Computed values

crystal & symmetry & case & functional & ¹⁷O A_iso [MHz] & ¹⁷O anisotropic hfi parameter (A∥ − a)/2 [MHz] & ¹⁷O quadrupole coupling constant [MHz] & Voronoi spin population of the atom [electrons] \\
\hline
monoclinic HfO2 & P21/c & Tc on Hf's site, charge 0, spin 3/2, about C1 symmetry, nucleus: O with 3 Hf at 2.07 to 2.13 Å, 2.71 Å from the atom with the most spin & DD-PBE0 on HSE06 geometries & -7.10 & -2.13 & 1.68 & 0.041 \\